1. abstraction reaction RhH(PF₃)₄ + H → Rh(PF₃)₄ + H₂ in the gas phase: transition-state theory with Eckart tunneling on r2SCAN-D4//ωB97X-D3(BJ) (remark: not checked against measurements) log10 of the high-pressure-limit rate constant (cm³ molecule⁻¹ s⁻¹) at 100 °C -9.0, log10 of the high-pressure-limit rate constant (cm³ molecule⁻¹ s⁻¹) at 200 °C -9.2, log10 of the high-pressure-limit rate constant (cm³ molecule⁻¹ s⁻¹) at 300 °C -9.4, log10 of the high-pressure-limit rate constant (cm³ molecule⁻¹ s⁻¹) at 400 °C -9.5
2. the gas-phase oxidative addition Ru(cod)(CO)2 + CH4 → RuH(CH3)(cod)(CO)2, cod: 1,5-cyclooctadiene: transition-state theory with Eckart tunneling on ωB97M-V//ωB97X-D3(BJ) (remark: this method missed its lab check on rates; may be far slower at low pressure) log10 of the high-pressure-limit rate constant (cm³ molecule⁻¹ s⁻¹) at 100 °C -21.2, log10 of the high-pressure-limit rate constant (cm³ molecule⁻¹ s⁻¹) at 200 °C -19.6, log10 of the high-pressure-limit rate constant (cm³ molecule⁻¹ s⁻¹) at 300 °C -18.5, log10 of the high-pressure-limit rate constant (cm³ molecule⁻¹ s⁻¹) at 400 °C -17.7
3. the gas-phase ligand exchange TaCl5 + Ga(CH3)3 → Ta(CH3)Cl4 + Ga(CH3)2Cl: transition-state theory with Eckart tunneling on r2SCAN-D4//ωB97X-D3(BJ) (remark: not checked against measurements; overstated, as the saddle lies below the reactants) log10 of the high-pressure-limit rate constant (cm³ molecule⁻¹ s⁻¹) at 100 °C -12.6, log10 of the high-pressure-limit rate constant (cm³ molecule⁻¹ s⁻¹) at 200 °C -13.0, log10 of the high-pressure-limit rate constant (cm³ molecule⁻¹ s⁻¹) at 300 °C -13.2, log10 of the high-pressure-limit rate constant (cm³ molecule⁻¹ s⁻¹) at 400 °C -13.4
4. gas-phase reaction SiF₄ + HN(CH₃)₂ → SiF₃N(CH₃)₂ + HF: transition-state theory with Eckart tunneling on PBE0-D3(BJ)//ωB97X-D3(BJ) (remark: the same calculation in ωB97M-V missed its lab check on rates) log10 of the high-pressure-limit rate constant (cm³ molecule⁻¹ s⁻¹) at 100 °C -25.2, log10 of the high-pressure-limit rate constant (cm³ molecule⁻¹ s⁻¹) at 200 °C -22.9, log10 of the high-pressure-limit rate constant (cm³ molecule⁻¹ s⁻¹) at 300 °C -21.3, log10 of the high-pressure-limit rate constant (cm³ molecule⁻¹ s⁻¹) at 400 °C -20.2
5. gas-phase protolysis Ir(CH2CHCHCH2)Cp + N2H4 → Ir(CH2CHCHCH2)(NH2NH) + CpH: transition-state theory with Eckart tunneling on r2SCAN-D4//ωB97X-D3(BJ) (remark: the same calculation in ωB97M-V missed its lab check on rates) log10 of the high-pressure-limit rate constant (cm³ molecule⁻¹ s⁻¹) at 100 °C -30.2, log10 of the high-pressure-limit rate constant (cm³ molecule⁻¹ s⁻¹) at 200 °C -27.0, log10 of the high-pressure-limit rate constant (cm³ molecule⁻¹ s⁻¹) at 300 °C -24.8, log10 of the high-pressure-limit rate constant (cm³ molecule⁻¹ s⁻¹) at 400 °C -23.3
6. vapor-phase conversion of RuCl₄ to Ru(N(CH₃)₂)Cl₃ by protonolysis with HN(CH₃)₂ (byproduct HCl): transition-state theory with Eckart tunneling on PW6B95-D3(BJ)//ωB97X-D3(BJ) (remark: the same calculation in ωB97M-V missed its lab check on rates; a ground state's spin is unsure) log10 of the high-pressure-limit rate constant (cm³ molecule⁻¹ s⁻¹) at 100 °C -17.0, log10 of the high-pressure-limit rate constant (cm³ molecule⁻¹ s⁻¹) at 200 °C -16.4, log10 of the high-pressure-limit rate constant (cm³ molecule⁻¹ s⁻¹) at 300 °C -15.9, log10 of the high-pressure-limit rate constant (cm³ molecule⁻¹ s⁻¹) at 400 °C -15.5
7. metathesis reaction Ti(CH₃)Cl₃ + BCl₃ → TiCl₄ + BCl₂CH₃ in the gas phase: transition-state theory with Eckart tunneling on ωB97M-V//ωB97X-D3(BJ) (remark: not checked against measurements) log10 of the high-pressure-limit rate constant (cm³ molecule⁻¹ s⁻¹) at 100 °C -26.7, log10 of the high-pressure-limit rate constant (cm³ molecule⁻¹ s⁻¹) at 200 °C -24.3, log10 of the high-pressure-limit rate constant (cm³ molecule⁻¹ s⁻¹) at 300 °C -22.8, log10 of the high-pressure-limit rate constant (cm³ molecule⁻¹ s⁻¹) at 400 °C -21.6
8. the gas-phase ligand exchange NbH3Cp2 + AlCl3 → NbH3CpCl + AlCpCl2: transition-state theory with Eckart tunneling on PW6B95-D3(BJ)//ωB97X-D3(BJ) (remark: not checked against measurements; the pair may be trapped as a complex) log10 of the high-pressure-limit rate constant (cm³ molecule⁻¹ s⁻¹) at 100 °C -25.4, log10 of the high-pressure-limit rate constant (cm³ molecule⁻¹ s⁻¹) at 200 °C -22.7, log10 of the high-pressure-limit rate constant (cm³ molecule⁻¹ s⁻¹) at 300 °C -21.3, log10 of the high-pressure-limit rate constant (cm³ molecule⁻¹ s⁻¹) at 400 °C -20.3
9. the gas-phase protolysis Pt(CH3)3Cp + CH3OH → Pt(CH3O)(CH3)3 + CpH: transition-state theory with Eckart tunneling on PW6B95-D3(BJ)//ωB97X-D3(BJ) (remark: the same calculation in ωB97M-V missed its lab check on rates) log10 of the high-pressure-limit rate constant (cm³ molecule⁻¹ s⁻¹) at 100 °C -29.3, log10 of the high-pressure-limit rate constant (cm³ molecule⁻¹ s⁻¹) at 200 °C -26.0, log10 of the high-pressure-limit rate constant (cm³ molecule⁻¹ s⁻¹) at 300 °C -24.1, log10 of the high-pressure-limit rate constant (cm³ molecule⁻¹ s⁻¹) at 400 °C -22.7
10. vapor-phase oxidative addition (OA) step RhCl(CO)₂ + HF → RhHClF(CO)₂: transition-state theory with Eckart tunneling on r2SCAN-D4//ωB97X-D3(BJ) (remark: the same calculation in ωB97M-V missed its lab check on rates; may be far slower at low pressure) log10 of the high-pressure-limit rate constant (cm³ molecule⁻¹ s⁻¹) at 100 °C -17.2, log10 of the high-pressure-limit rate constant (cm³ molecule⁻¹ s⁻¹) at 200 °C -16.3, log10 of the high-pressure-limit rate constant (cm³ molecule⁻¹ s⁻¹) at 300 °C -15.7, log10 of the high-pressure-limit rate constant (cm³ molecule⁻¹ s⁻¹) at 400 °C -15.2
11. gas-phase protolysis Pt(CH3)Cp(OH)2 + H2O → PtCp(OH)3 + CH4: transition-state theory with Eckart tunneling on PBE0-D3(BJ)//ωB97X-D3(BJ) (remark: the same calculation in ωB97M-V missed its lab check on rates) log10 of the high-pressure-limit rate constant (cm³ molecule⁻¹ s⁻¹) at 100 °C -40.2, log10 of the high-pressure-limit rate constant (cm³ molecule⁻¹ s⁻¹) at 200 °C -34.8, log10 of the high-pressure-limit rate constant (cm³ molecule⁻¹ s⁻¹) at 300 °C -31.2, log10 of the high-pressure-limit rate constant (cm³ molecule⁻¹ s⁻¹) at 400 °C -28.6
12. abstraction reaction B(CH₃)₃ + O → B(CH₂)(CH₃)₂ + OH in the gas phase: transition-state theory with Eckart tunneling on PW6B95-D3(BJ)//ωB97X-D3(BJ) log10 of the high-pressure-limit rate constant (cm³ molecule⁻¹ s⁻¹) at 100 °C -12.2, log10 of the high-pressure-limit rate constant (cm³ molecule⁻¹ s⁻¹) at 200 °C -12.1, log10 of the high-pressure-limit rate constant (cm³ molecule⁻¹ s⁻¹) at 300 °C -11.9, log10 of the high-pressure-limit rate constant (cm³ molecule⁻¹ s⁻¹) at 400 °C -11.8
13. gas-phase reaction GeCl₄ + CH₃CH(CH₃)OH → GeCl₃OCH(CH₃)₂ + HCl: transition-state theory with Eckart tunneling on CCSD(T)//ωB97X-D3(BJ) (remark: the same calculation in ωB97M-V missed its lab check on rates; its basis overbinds saddles with such heavy atoms, so the barrier is probably too low) log10 of the high-pressure-limit rate constant (cm³ molecule⁻¹ s⁻¹) at 100 °C -24.0, log10 of the high-pressure-limit rate constant (cm³ molecule⁻¹ s⁻¹) at 200 °C -22.1, log10 of the high-pressure-limit rate constant (cm³ molecule⁻¹ s⁻¹) at 300 °C -20.9, log10 of the high-pressure-limit rate constant (cm³ molecule⁻¹ s⁻¹) at 400 °C -20.0
14. bimolecular gas-phase abstraction step CH₃ + IrCl(CO)₃ → CH₃Cl + Ir(CO)₃: transition-state theory with Eckart tunneling on ωB97M-V//ωB97X-D3(BJ) (remark: not checked against measurements; strong spin-orbit coupling is left out) log10 of the high-pressure-limit rate constant (cm³ molecule⁻¹ s⁻¹) at 100 °C -23.7, log10 of the high-pressure-limit rate constant (cm³ molecule⁻¹ s⁻¹) at 200 °C -21.3, log10 of the high-pressure-limit rate constant (cm³ molecule⁻¹ s⁻¹) at 300 °C -19.7, log10 of the high-pressure-limit rate constant (cm³ molecule⁻¹ s⁻¹) at 400 °C -18.6
15. gas-phase reaction GeH₂(OH)₂ + H₂O → GeH(OH)₃ + H₂: transition-state theory with Eckart tunneling on CCSD(T)//ωB97X-D3(BJ) (remark: the same calculation in ωB97M-V missed its lab check on rates; its basis overbinds saddles with such heavy atoms, so the barrier is probably too low) log10 of the high-pressure-limit rate constant (cm³ molecule⁻¹ s⁻¹) at 100 °C -35.6, log10 of the high-pressure-limit rate constant (cm³ molecule⁻¹ s⁻¹) at 200 °C -31.1, log10 of the high-pressure-limit rate constant (cm³ molecule⁻¹ s⁻¹) at 300 °C -28.0, log10 of the high-pressure-limit rate constant (cm³ molecule⁻¹ s⁻¹) at 400 °C -25.8
16. the gas-phase protolysis TaH(CH3)2Cl2 + H2 → TaH2(CH3)Cl2 + CH4: transition-state theory with Eckart tunneling on PBE0-D3(BJ)//ωB97X-D3(BJ) (remark: the same calculation in ωB97M-V missed its lab check on rates) log10 of the high-pressure-limit rate constant (cm³ molecule⁻¹ s⁻¹) at 100 °C -23.6, log10 of the high-pressure-limit rate constant (cm³ molecule⁻¹ s⁻¹) at 200 °C -21.3, log10 of the high-pressure-limit rate constant (cm³ molecule⁻¹ s⁻¹) at 300 °C -19.7, log10 of the high-pressure-limit rate constant (cm³ molecule⁻¹ s⁻¹) at 400 °C -18.6
17. the gas-phase protolysis Ga(CH3)3 + HBr → Ga(CH3)2Br + CH4: transition-state theory with Eckart tunneling on PBE0-D3(BJ)//ωB97X-D3(BJ) (remark: the same calculation in ωB97M-V missed its lab check on rates) log10 of the high-pressure-limit rate constant (cm³ molecule⁻¹ s⁻¹) at 100 °C -13.5, log10 of the high-pressure-limit rate constant (cm³ molecule⁻¹ s⁻¹) at 200 °C -13.3, log10 of the high-pressure-limit rate constant (cm³ molecule⁻¹ s⁻¹) at 300 °C -13.2, log10 of the high-pressure-limit rate constant (cm³ molecule⁻¹ s⁻¹) at 400 °C -13.1
18. gas-phase ligand exchange Zr(N(CH₃)₂)4 + SiH₂Cl₂ → Zr(N(CH₃)₂)3Cl + SiH₂ClN(CH₃)₂: transition-state theory with Eckart tunneling on r2SCAN-D4//ωB97X-D3(BJ) (remark: not checked against measurements; overstated, as the saddle lies below the reactants) log10 of the high-pressure-limit rate constant (cm³ molecule⁻¹ s⁻¹) at 100 °C -13.0, log10 of the high-pressure-limit rate constant (cm³ molecule⁻¹ s⁻¹) at 200 °C -13.8, log10 of the high-pressure-limit rate constant (cm³ molecule⁻¹ s⁻¹) at 300 °C -14.2, log10 of the high-pressure-limit rate constant (cm³ molecule⁻¹ s⁻¹) at 400 °C -14.5
19. gas-phase protolysis Ir(CH2CHCHCH2)Cp + HI → Ir(CH2CHCHCH2)I + CpH: transition-state theory with Eckart tunneling on r2SCAN-D4//ωB97X-D3(BJ) (remark: the same calculation in ωB97M-V missed its lab check on rates) log10 of the high-pressure-limit rate constant (cm³ molecule⁻¹ s⁻¹) at 100 °C -24.9, log10 of the high-pressure-limit rate constant (cm³ molecule⁻¹ s⁻¹) at 200 °C -22.5, log10 of the high-pressure-limit rate constant (cm³ molecule⁻¹ s⁻¹) at 300 °C -20.9, log10 of the high-pressure-limit rate constant (cm³ molecule⁻¹ s⁻¹) at 400 °C -19.8
20. gas-phase reaction RuCl₂(CO)₃ + CH₃OH → Ru(CH₃O)Cl(CO)₃ + HCl: transition-state theory with Eckart tunneling on CCSD(T)//ωB97X-D3(BJ) (ωB97X-V for some structures) (remark: the same calculation in ωB97M-V missed its lab check on rates; the pair may be trapped as a complex; its basis overbinds saddles with such heavy atoms, so the barrier is probably too low) log10 of the high-pressure-limit rate constant (cm³ molecule⁻¹ s⁻¹) at 100 °C -17.2, log10 of the high-pressure-limit rate constant (cm³ molecule⁻¹ s⁻¹) at 200 °C -16.5, log10 of the high-pressure-limit rate constant (cm³ molecule⁻¹ s⁻¹) at 300 °C -16.0, log10 of the high-pressure-limit rate constant (cm³ molecule⁻¹ s⁻¹) at 400 °C -15.7
21. gas-phase reaction Hf(OH)I₃ + H₂O → Hf(OH)₂I₂ + HI: transition-state theory with Eckart tunneling on r2SCAN-D4//ωB97X-D3(BJ) (remark: the same calculation in ωB97M-V missed its lab check on rates) log10 of the high-pressure-limit rate constant (cm³ molecule⁻¹ s⁻¹) at 100 °C -15.1, log10 of the high-pressure-limit rate constant (cm³ molecule⁻¹ s⁻¹) at 200 °C -14.6, log10 of the high-pressure-limit rate constant (cm³ molecule⁻¹ s⁻¹) at 300 °C -14.3, log10 of the high-pressure-limit rate constant (cm³ molecule⁻¹ s⁻¹) at 400 °C -14.0
22. BBr₃ + Si₂Cl₆ → BBr₂SiCl₃ + SiBrCl₃ (silylation, gas phase): transition-state theory with Eckart tunneling on PW6B95-D3(BJ)//ωB97X-D3(BJ) (remark: not checked against measurements) log10 of the high-pressure-limit rate constant (cm³ molecule⁻¹ s⁻¹) at 100 °C -46.2, log10 of the high-pressure-limit rate constant (cm³ molecule⁻¹ s⁻¹) at 200 °C -39.8, log10 of the high-pressure-limit rate constant (cm³ molecule⁻¹ s⁻¹) at 300 °C -35.6, log10 of the high-pressure-limit rate constant (cm³ molecule⁻¹ s⁻¹) at 400 °C -32.6
23. metathesis reaction PtCl₂(CO)₂ + Ga(CH₃)₃ → Pt(CH₃)Cl(CO)₂ + Ga(CH₃)₂Cl in the gas phase: transition-state theory with Eckart tunneling on ωB97M-V//ωB97X-D3(BJ) (remark: not checked against measurements) log10 of the high-pressure-limit rate constant (cm³ molecule⁻¹ s⁻¹) at 100 °C -20.3, log10 of the high-pressure-limit rate constant (cm³ molecule⁻¹ s⁻¹) at 200 °C -19.3, log10 of the high-pressure-limit rate constant (cm³ molecule⁻¹ s⁻¹) at 300 °C -18.5, log10 of the high-pressure-limit rate constant (cm³ molecule⁻¹ s⁻¹) at 400 °C -18.0
24. gas-phase reaction BCl₃ + HBr → BBrCl₂ + HCl: transition-state theory with Eckart tunneling on CCSD(T)//ωB97X-D3(BJ) (remark: the same calculation in ωB97M-V missed its lab check on rates; its basis overbinds saddles with such heavy atoms, so the barrier is probably too low) log10 of the high-pressure-limit rate constant (cm³ molecule⁻¹ s⁻¹) at 100 °C -27.0, log10 of the high-pressure-limit rate constant (cm³ molecule⁻¹ s⁻¹) at 200 °C -24.0, log10 of the high-pressure-limit rate constant (cm³ molecule⁻¹ s⁻¹) at 300 °C -22.0, log10 of the high-pressure-limit rate constant (cm³ molecule⁻¹ s⁻¹) at 400 °C -20.5